DFT results

HSE06 + spin-orbit coupling predicts that electron carriers in rhombohedral Ca3WO6 (tricalcium tungstate) in R-3, rhombohedral has a 900 K Seebeck coefficient when doped to 1e+18 carriers per cubic centimeter of -770 μV K⁻¹, a 900 K Seebeck coefficient when doped to 1e+19 carriers per cubic centimeter of -571 μV K⁻¹, a 900 K Seebeck coefficient when doped to 1e+20 carriers per cubic centimeter of -373 μV K⁻¹ and a 900 K Seebeck coefficient when doped to 1e+21 carriers per cubic centimeter of -174 μV K⁻¹.